Computed values

Sc2Pd2HgAu (Amm2)
functional: PET-MAD-S 1.6 (machine-learned potential)
bulk modulus B: 106 GPa

K2NbSbO6 (Fm-3m)
functional: mBJ
remark: doubtful
reciprocal of the direction-averaged inverse hole effective mass: 1.624 m0

monoclinic La2SnSe4 (C2/m)
functional: r²SCAN+D3(BJ)-ATM
remark: doubtful
effective mass of electrons: 0.57 m0

hexagonal WSi2 (P6_422), in the MnSi2 lattice
functional: HSE06
lowest optical phonon frequency at Γ (imaginary shown as negative): 180.2 1/cm

monoclinic Ba6S5Te (C2/m)
functional: PBEsol
remark: without LO-TO splitting
maximum zone-center phonon frequency (no LO-TO splitting): 216 1/cm

tetragonal Ba2SH2 (I4/mmm)
functional: HSE06
calculated band gap Eg: 3.34 eV

CoN (F-43m), at 12 GPa
functional: HSE06
calculated band gap Eg: 0.00 eV

cubic ZrAuCuIn (F-43m)
functional: BEEF-vdW
cell volume per atom: 18.7 Å^3/atom

Hf2CrIn (P4/mmm), +0.8% uniaxial strain along [100]
functional: r²SCAN
remark: without LO-TO splitting
maximum zone-center phonon frequency (no LO-TO splitting): 217 1/cm

orthorhombic Mg2PtAg (Cmmm)
functional: TM
formation energy from the elements: -0.45 eV per atom

cubic Ga4PN3 (Pm-3m)
functional: PBEsol
D(E) averaged from about 0.4 eV below to about 0.4 eV above EF: 0.304 states/eV per atom
maximum zone-centre vibrational frequency of the computational cell: 489.3 1/cm

tetragonal CoAg7 (I4/mmm)
functional: PBEsol
remark: not the ground state
calculated band gap Eg: 0.00 eV